Calculated properties

BaHfN2 (P4/nmm) by DFT (r2SCAN) -> lowest zone-centre optic mode frequency (negative when imaginary) 70.98 cm-1, Tr(κ_L)/3 at room temperature 7.151 W m⁻¹ K⁻¹, κ_lat ⊥ c at room temperature 8.414 W m⁻¹ K⁻¹, lattice thermal conductivity κ_L along c at room temperature 4.626 W m⁻¹ K⁻¹, average lattice thermal conductivity of the isotopically pure crystal at room temperature 7.183 W m⁻¹ K⁻¹